Q: What does DFT (PBEsol) give for ZrCo5NiSi6 (Cmm2)?
A: The calculated band gap is 0.00 eV.

Task: estimate the DFT (PBEsol) result for a monoclinic Sr4Mg3Zn2(110) slab (C2/m, no. 12) (4.3 Å film).
Answer: calculated band gap 0.00 eV

Q: What does HSE06 hybrid DFT give for a tetragonal Ni2AuSn(101) slab (I4/mmm, no. 139) (4.4 Å film)?
A: The calculated band gap is 0.00 eV.

Q: What does GAM give for a trigonal K2PdNiH6(11-20) slab (P-3m1, no. 164) (8.4 Å film)?
A: The calculated band gap is 0.00 eV.

Task: estimate the HSE06 hybrid DFT result for a tetragonal MgHf2Ni2(100) slab (P4/mbm, no. 127) (7.2 Å film).
Answer: calculated band gap 0.00 eV

Q: What does r²SCAN+rVV10 give for tetragonal Pd4Cu5 (I4/mmm, no. 139)?
A: The calculated band gap is 0.00 eV.

Q: What does HSE06 hybrid DFT give for a hexagonal Y3RhGa3Sn2(10-10) slab (P-62m, no. 189) (6.2 Å film)?
A: The calculated band gap is 0.00 eV.

Task: estimate the HSE03 result for the (001) facet of orthorhombic calcium thiosilicate (Ca2SiS4) (Fddd, no. 70) (11.2 Å film).
Answer: calculated band gap 3.57 eV

Task: estimate the HISS result for a tetragonal RaBe2P2(100) slab (I4/mmm, no. 139) (9.4 Å film).
Answer: calculated band gap 0.89 eV

Q: What does evGW0@r²SCAN give for Al2Te2BrI (P1)?
A: The calculated band gap is 3.69 eV.

Task: estimate the HSE06 hybrid DFT result for a tetragonal ZrTiPdIn(110) slab (P4mm, no. 99) (6.4 Å film).
Answer: calculated band gap 0.00 eV

Q: What does DFT-LDA give for a rhombohedral CdSnCl6(10-10) slab (R-3, no. 148) (9.0 Å film)?
A: The calculated band gap is 1.27 eV.

Task: estimate the r²SCAN+D3(BJ) result for monoclinic GaBNP (C2/m, no. 12).
Answer: calculated band gap 1.55 eV

Q: What does r2SCAN meta-GGA give for tetragonal samarium chromate(V) (SmCrO4) (I41/amd, no. 141)?
A: The calculated band gap is 0.00 eV.

Q: What does vdW-DF-C09 give for black orthorhombic cesium lead triiodide?
A: The calculated band gap is 2.48 eV.

Q: What does r2SCAN meta-GGA give for a tetragonal YAgSe2(001) slab (P-421m, no. 113) (8.6 Å film)?
A: The calculated band gap is 2.25 eV.

Q: What does HSEsol+SOC give for a film with its surfaces parallel to the (101) planes of BaMg (about 12 Å thick, with Sr for the outermost Ba)?
A: The calculated band gap is 0.00 eV.

Task: estimate the HSE06 hybrid DFT result for monoclinic Cs2Cd2OSe2 (C2/m, no. 12).
Answer: calculated band gap 2.51 eV

Task: estimate the HSEsol result for YVGe (P4/nmm).
Answer: calculated band gap 0.00 eV

Task: estimate the r2SCAN meta-GGA result for cubic ScAuZnAl (F-43m, no. 216).
Answer: calculated band gap 0.00 eV

Q: What does r²SCAN+D3(BJ) give for a hexagonal Nb4AgSnC2(11-20) slab (P-6m2, no. 187) (4.8 Å film)?
A: The calculated band gap is 0.00 eV.

Task: estimate the HISS result for hexagonal ZrFeSb (P63mc, no. 186).
Answer: calculated band gap 0.00 eV

Q: What does DFT (PBEsol) give for tetragonal BaAg2Ge2 (I4/mmm, no. 139)?
A: The calculated band gap is 0.00 eV.

Task: estimate the BEEF-vdW result for the (010) surface of Ti4Mo (P21/m) (6.5 Å film).
Answer: calculated band gap 0.00 eV